Calculated properties

Ga₂AlP₃ (Pmm2, #25) by r2SCAN meta-GGA → frequency of the lowest Γ-point optical mode (negative values denote imaginary frequencies) 78.08 1/cm, κl,avg (300 K) 43.02 W/m-K, mean phonon thermal conductivity κph at room temperature, excluding phonon-isotope scattering 44.18 W/m-K
TiPtAl (P6₃/mmc, #194), under uniaxial strain of +2.4% in the [112̄0] direction, other dimensions fixed by DFT (PBEsol) → frequency of the lowest Γ-point optical mode (negative values denote imaginary frequencies) 79.59 1/cm
Ga₂Al₂N₃As (P3m1, #156), (0001) plane strained biaxially by +2% by r2SCAN meta-GGA → frequency of the lowest Γ-point optical mode (negative values denote imaginary frequencies) 68.84 1/cm
NaTaO₂ (P6₃/mmc, #194) by r2SCAN meta-GGA → frequency of the lowest Γ-point optical mode (negative values denote imaginary frequencies) 60.19 1/cm, ⟨ε∞⟩ 6.992, n_avg (long-wavelength limit, mean over directions) 2.644
In₆P₃AsSb₂ (P3m1, #156), -0.5% strain applied along the [11̄00] axis by DFT (PBEsol) → frequency of the lowest Γ-point optical mode (negative values denote imaginary frequencies) 24.30 1/cm
LiSO3F (C2/m), +1.5% biaxial strain in the (001) plane by CHGNet 0.3.0+D3(BJ) (machine-learned potential) → frequency of the lowest Γ-point optical mode (negative values denote imaginary frequencies) 77.88 1/cm
Nb4CuGa (I422) by r2SCAN meta-GGA → frequency of the lowest Γ-point optical mode (negative values denote imaginary frequencies) 106.8 1/cm
WAg₃ (Pmmm, #47) by r2SCAN meta-GGA → frequency of the lowest Γ-point optical mode (negative values denote imaginary frequencies) 49.29 1/cm
Ge₂AlTaO₆ (R3̄m, #166) by HSE06 hybrid DFT → frequency of the lowest Γ-point optical mode (negative values denote imaginary frequencies) -88.18 1/cm
Sc2AgIn (P4/mmm), at 1 GPa by PET-OMAD-S (machine-learned potential) → frequency of the lowest Γ-point optical mode (negative values denote imaginary frequencies) 94.08 1/cm
WF₅ (C2/c, #15), (001) plane strained biaxially by -1.2% by rVV10 → frequency of the lowest Γ-point optical mode (negative values denote imaginary frequencies) 63.85 1/cm
rhombohedral Ni₃C, +2% biaxial strain parallel to (101̄0), zero out-of-plane strain by r2SCAN meta-GGA → frequency of the lowest Γ-point optical mode (negative values denote imaginary frequencies) 122.2 1/cm
HfCoNiSi₂ (I4̄m2, #119) by r2SCAN meta-GGA → frequency of the lowest Γ-point optical mode (negative values denote imaginary frequencies) 134.9 1/cm
GaAl4N2Sb3 (I-4m2) by r2SCAN meta-GGA → frequency of the lowest Γ-point optical mode (negative values denote imaginary frequencies) 42.34 1/cm
K₄GaBr₅ (I4, #79), +3% biaxial strain parallel to (001), zero out-of-plane strain by DFT (PBEsol) → frequency of the lowest Γ-point optical mode (negative values denote imaginary frequencies) 28.56 1/cm, ⟨ε∞⟩ 3.012, n_avg (long-wavelength limit, mean over directions) 1.736, Δn (ne − no) 0.031
CaScAu2Ga2 (P-3m1), on the lattice of SrScAu2Ga2 by PET-OMAD-S (machine-learned potential) → frequency of the lowest Γ-point optical mode (negative values denote imaginary frequencies) 58.02 1/cm
WPd2 (Immm), +2% biaxial strain in the (001) plane by HSEsol → frequency of the lowest Γ-point optical mode (negative values denote imaginary frequencies) 110.7 1/cm
Cs₃Ag₃Sb₂ (R3̄m, #166) by r2SCAN meta-GGA → frequency of the lowest Γ-point optical mode (negative values denote imaginary frequencies) 26.25 1/cm, ⟨ε∞⟩ 6.476, n_avg (long-wavelength limit, mean over directions) 2.545
Sr₂AuSb (P4/mmm, #123) by vdW-DF3-opt2 → frequency of the lowest Γ-point optical mode (negative values denote imaginary frequencies) 30.41 1/cm
S (Cmcm, #63), at 8 GPa by rVV10 → frequency of the lowest Γ-point optical mode (negative values denote imaginary frequencies) 104.5 1/cm
YScAlN₃ (P3m1, #156) by N12 → frequency of the lowest Γ-point optical mode (negative values denote imaginary frequencies) 143.9 1/cm
LaZnGa₂ (P4/mmm, #123) by SevenNet-0 (machine-learned potential) → frequency of the lowest Γ-point optical mode (negative values denote imaginary frequencies) -63.79 1/cm
Rh₂PtNiAl₄ (R3̄m, #166), applied [11̄00]–[0001] shear of +4.5% by r2SCAN meta-GGA → frequency of the lowest Γ-point optical mode (negative values denote imaginary frequencies) 97.84 1/cm
YZn₂Al (R3̄m, #166) by DFT (PBEsol) → frequency of the lowest Γ-point optical mode (negative values denote imaginary frequencies) 120.3 1/cm, phonon resistivity ρph perpendicular to c at room temperature 25.39 micro-ohm cm, phonon contribution to the c-axis resistivity at room temperature 27.66 micro-ohm cm, electron-phonon coupling strength λ 0.559, conduction-electron mean free path at room temperature 4.865 nm